Calculated properties

At the r2SCAN+U level, Mg2NiO3 [C2/m] shows a max. atomic moment of 1.69 Bohr magnetons, a μ_0M_s of 0.00 T and a ferromagnetic stabilization energy relative to the lowest competing magnetic order of -2 meV per magnetic atom.